Computed values

When tetragonal Ga<sub>2</sub>AlSbAs<sub>2</sub> [I-4m2] is calculated with r2SCAN, the hole mass (harmonic mean over directions) is 0.137 m_e.